Computed values

alpha-MoSi2 [I4/mmm], temperature: 300 by r2SCAN meta-GGA (remark: without scattering by electrons; metallic, and in good metals electrons carry most of the heat; the lattice part leaves out scattering by electrons, so may be too high) => largest eigenvalue of κ$_{lat}$ (r2SCAN, phonon BTE, T = 300 K) 46.40 W/m·K, isotopically pure average lattice thermal conductivity at room temperature (r2SCAN, BTE) 53.88 W/m·K, κ$_{ph}$,a (300 K, r2SCAN BTE) 36.26 W/m·K, r2SCAN lattice thermal conductivity κ$_{L}$ in the b direction at room temperature from the phonon Boltzmann equation 36.26 W/m·K, c-axis phonon thermal conductivity κ$_{ph}$ at room temperature (Boltzmann transport equation, r²SCAN meta-GGA) 46.40 W/m·K [experiment: thermal conductivity = 48.5 W/(m K) (293 K)]
half-Heusler hafnium nickel tin [F-43m], temperature: 300 by r2SCAN meta-GGA => largest eigenvalue of κ$_{lat}$ (r2SCAN, phonon BTE, T = 300 K) 19.07 W/m·K, isotopically pure average lattice thermal conductivity at room temperature (r2SCAN, BTE) 19.98 W/m·K, fractional four-phonon contribution to the inverse lifetime of heat-carrying phonons at room temperature from Boltzmann transport theory at the r2SCAN level 3.4 %, r2SCAN BTE mean free path Λ$_{50}$ at 50% thermal conductivity accumulation at room temperature 74.9 nm, κ$_{ph}$,a (300 K, r2SCAN BTE) 19.07 W/m·K, r2SCAN lattice thermal conductivity κ$_{L}$ in the b direction at room temperature from the phonon Boltzmann equation 19.07 W/m·K [experiment: thermal conductivity = 7 W/(m K) (half-Heusler, MgAgAs type, 298 K)]
MgTiNi [P4/nmm], temperature: 300 by r2SCAN meta-GGA (remark: without scattering by electrons; metallic, and in good metals electrons carry most of the heat; the lattice part leaves out scattering by electrons, so may be too high) => largest eigenvalue of κ$_{lat}$ (r2SCAN, phonon BTE, T = 300 K) 7.71 W/m·K, isotopically pure average lattice thermal conductivity at room temperature (r2SCAN, BTE) 6.41 W/m·K, κ$_{ph}$,a (300 K, r2SCAN BTE) 7.71 W/m·K, r2SCAN lattice thermal conductivity κ$_{L}$ in the b direction at room temperature from the phonon Boltzmann equation 7.71 W/m·K, c-axis phonon thermal conductivity κ$_{ph}$ at room temperature (Boltzmann transport equation, r²SCAN meta-GGA) 2.84 W/m·K